First-principles data

crystal, symmetry, method, result
orthorhombic CoPt2Sn3Te3, "Pca2_1, orthorhombic", r2SCAN, K_0 99 GPa
orthorhombic PdAg2Se, "Cmcm, orthorhombic", HSE06, theoretical E_gap 0.00 eV
cubic Sr6Mg19Al4, "F-43m, cubic", r2SCAN, K_0 34 GPa
monoclinic MgVO2, "P2/m, monoclinic", HSE06, theoretical E_gap 3.14 eV